Simulation summary

Sr₂AuGe₃ (Fmmm, orthorhombic)
functional: DFT-r2SCAN
theoretical density: 6.52 g cm⁻³